{"compound": "ordered MgTe0.8S0.2", "space_group": "I-4m2", "method": "the study of doping limits (r²SCAN+rVV10, against HSE06's band edges)", "n-type Fermi-level limit below EC [eV]": -0.31, "VBM-referenced Fermi energy at the hole-doping limit [eV]": 0.33, "larger of the n-type and p-type doping limits [eV]": 0.33}
{"compound": "Pt3In5", "space_group": "I4/m", "method": "r2SCAN meta-GGA", "bulk modulus K [GPa]": 116}